| Compound | Symmetry | System | Theory | Remark | Result |
|---|---|---|---|---|---|
| hexagonal SiC | P63mc, hexagonal | Mg_Si at a 30° Si-core Shockley partial on the (0001) basal plane, 4H polytype, Burgers vector 1/3⟨1-100⟩, line along ⟨11-20⟩, glide plane (0001), core structure: glide set, with its core atoms paired along the line, one defect per 12.3 Å of line | r2SCAN | not checked against measurements | charge transition level ε(0/-2) at the dislocation core, relative to the bulk VBM 1.57 eV; charge transition level ε(+1/0) in the bulk, relative to the VBM 0.06 eV; charge transition level ε(0/-1) in the bulk, relative to the VBM 0.43 eV; charge transition level ε(-1/-2) in the bulk, relative to the VBM 0.89 eV |
| cubic GaSb (gallium antimonide) | F-43m, cubic | interstitial beryllium at the 90° Shockley partial with an gallium core, Burgers vector 1/6⟨112⟩, line along ⟨110⟩, glide plane (111), core structure: glide set, with the double-period reconstruction, one defect per 17.3 Å of line | r2SCAN | not checked against measurements | charge transition level ε(+2/0) at the dislocation core, relative to the bulk VBM 0.16 eV |
| InP | F-43m | Sn on In's site at the P core of the 90° Shockley partial, Burgers vector 1/6⟨112⟩, line along ⟨110⟩, glide plane (111), core structure: glide set, with the double-period reconstruction, one defect per 16.7 Å of line | HSE06 on r2SCAN geometries | not checked against measurements; includes the potential of a charged line, which depends on the cell | charge transition level ε(+1/-1) at the dislocation core, relative to the bulk VBM 1.00 eV |
| hexagonal GaN (gallium nitride) | P63mc, hexagonal | Ca_Ga at the perfect basal screw dislocation, Burgers vector 1/3⟨11-20⟩, line along ⟨11-20⟩, core structure: shuffle set, in the middle of a six-membered ring, one defect per 12.7 Å of line | r2SCAN | not checked against measurements | charge transition level ε(0/-1) at the dislocation core, relative to the bulk VBM 0.40 eV; charge transition level ε(0/-1) in the bulk, relative to the VBM 0.19 eV |